DFT results

SmRu$_2$P$_2$ (I4/mmm)
functional: r²SCAN
ΔE$_f$: -1.14 eV per atom

HfPt4 (P4/m)
functional: r²SCAN
average surface energy of the equilibrium crystal shape: 2.02 J m⁻²
equilibrium morphology flatness: 1
equilibrium crystal shape (ECS) elongation: 1.04
sphericity of the Wulff shape: 0.93
energy of formation for a particle 5 nanometres in size: -0.656 eV per atom

β-K$_2$Te$_2$ (P6$_3$/mmc)
functional: r2SCAN+rVV10
ρ: 3.41 g/cm^3
cohesion energy: 2.71 eV per atom

CaHf$_8$Zr$_{12}$Nb$_6$N$_{27}$ (Fm$\bar{3}$m)
functional: r²SCAN
ρ: 9.22 g/cm^3
cohesion energy: 7.10 eV per atom
total DOS at the Fermi energy: 0.298 per eV per atom

Te$_2$SO$_7$ (Pmn2$_1$), (010)-oriented surface
functional: r2SCAN+rVV10
valence band maximum below the vacuum level: 8.56 eV

Ba$_3$Sn(PF$_6$)$_8$ (Amm2), (001)-oriented surface
functional: r2SCAN+rVV10
surface energy: 0.11 J m⁻²

Nb4Rh17Te4 (Amm2), (001) surface
functional: r²SCAN
remark: on the Rh side of (001), next to Rh
dissociative adsorption barrier of gas-phase H$_2$O (r2SCAN): 1.08 eV
r2SCAN E$_{act}$ for H$_2$O_ads dissociation: 1.38 eV
E$_{TS}$ for H$_2$O dissociation in r2SCAN: 1.08 eV
r2SCAN energy of H$_2$O fragments coadsorbed on neighboring sites: 0.62 eV

LiMg$_6$V$_6$O$_{13}$ (R$\bar{3}$)
functional: r²SCAN
maximum on-site magnetic moment: 2.06 μB
energy change from FM to the most stable non-FM ordering: -276 meV per magnetic atom

Bi4Sb3Br21 (R3)
functional: HSE06
calculated direct gap E$_g$^dir: 2.41 eV
calculated band gap in the presence of spin-orbit coupling: 1.49 eV

Al$_{15}$Ti$_8$IrO$_{40}$ (P1), (110)-oriented surface
functional: r²SCAN
surface energy: 1.32 J m⁻²

defect chalcopyrite CdAl$_2$Se$_4$ (I$\bar{4}$)
functional: r2SCAN+rVV10
elastic shear modulus: 21 GPa
E: 55 GPa

Ca$_3$Lu$_2$O$_6$ (C2/m)
functional: r²SCAN
net magnetic moment μ: 0.00 μ_B/atom

Y2HgSe4 (Fd-3m)
functional: r2SCAN+rVV10
net magnetic moment μ: 0.00 μ_B/atom

Ra3(AsO4)2 (R-3m)
functional: r²SCAN
net magnetic moment μ: 0.00 μ_B/atom

Y$_3$Ta$_7$O$_{22}$ (P321)
functional: HSE06
net magnetic moment μ: 0.00 μ_B/atom

CuSbS$_3$ (R$\bar{3}$)
functional: r2SCAN+rVV10
ΔE$_f$: -0.25 eV per atom